First-principles data

| compound | symmetry | case | functional | result |
|---|---|---|---|---|
| SrHfP2 | R3m | (11-20) surface, 11.5 Å film | HISS | computed E_gap 0.62 eV |
| Zr2Ge | - | (100) film, about 10 Å thick, with Sc for the outermost Zr | DFT-r2SCAN | work function 3.38 eV |